[HSE12s] Ti4CrGe3 [I4/mcm], (101) surface, film 4.4 angstroms in thickness: work function Φ = 3.89 eV
[SG4] Sc4GeS3, (100) thin film, ≈8 Å thick, Sc → In substitution at the outermost Sc sites: work function Φ = 3.71 eV
[LDA] AgAl6 [I4/mmm], (001) surface, film 13.7 angstroms in thickness: work function Φ = 4.25 eV
[MS1] HfWN [P3m1], (11-20) surface, film 7.8 angstroms in thickness: work function Φ = 3.30 eV
[r2SCAN] ZrVAg [P4/nmm], (110) surface, film 8.6 angstroms in thickness: work function Φ = 3.97 eV
[r2SCAN] FeB4 [P63/mmc], (10-10) surface, film 4.9 angstroms in thickness: work function Φ = 4.62 eV
[r2SCAN] TiPt2Cu [P4/mmm], (110) surface, film 4.6 angstroms in thickness: work function Φ = 4.71 eV
[mBEEF] TaCo5Al4 [P4/mmm], (101) surface, film 8.2 angstroms in thickness: work function Φ = 4.29 eV
[HSEsol] Mg3Pt2PdGa3 [P-62m], (10-10) surface, 18.1 Å film: work function Φ = 3.91 eV
[HSE06] Co2Ni7, (11-20) thin film, film thickness ~8 Å, {211}-oriented with respect to the parent cubic axes, Cu in place of the outermost Ni (remark: doubtful): work function Φ = 4.28 eV
[HSE06] MnCo3 [I4/mmm], (100) surface, film 3.5 angstroms in thickness (remark: doubtful): work function Φ = 3.91 eV
[HSE06] Hf5Ru4Co [P4/mmm], (110) surface, film 9.1 angstroms in thickness: work function Φ = 4.40 eV
[PBEsol] SrCaAuAg, (110) thin film, ≈8 Å thick, Ag → Zn substitution at the outermost Ag sites: work function Φ = 2.82 eV
[r2SCAN+SOC] Pt6Ga8Si [R-3], (10-11) surface, film 11.7 angstroms in thickness: work function Φ = 4.74 eV
[HSE06] InBi [Pmmn], (010) surface, 16.9 Å film: work function Φ = 3.99 eV
[r2SCAN] SrZnSn2 [P21/m], (010) surface, film 6.8 angstroms in thickness: work function Φ = 4.04 eV
[PBEsol] Fe2GeO5 [Cmcm], (001) surface, film 14.2 angstroms in thickness: work function Φ = 5.88 eV
[PBEsol] YSc2Pd3 [P4/mmm], (110) surface, film 7.1 angstroms in thickness: work function Φ = 3.54 eV
[r2SCAN+SOC] Sn3Si6C [Imm2], (100) surface, 7.8 Å film: work function Φ = 4.52 eV
[r2SCAN] SrPt4Ga2 [P42/mnm], (001) surface, 8.0 Å film: work function Φ = 4.16 eV
[HSE06] YZnGa3 [I4mm], (100) surface, film 6.2 angstroms in thickness: work function Φ = 4.28 eV
[HSE06] Cu2MnSiS4 [I-42m], (100) surface, film 7.9 angstroms in thickness (remark: doubtful): work function Φ = 6.53 eV
[PBEsol] TaFe2Pt [I-4m2], (100) surface, film 5.6 angstroms in thickness: work function Φ = 4.62 eV
[HSE06] TaNb2C3 [P4/nmm], (100) surface, 6.3 Å film: work function Φ = 4.09 eV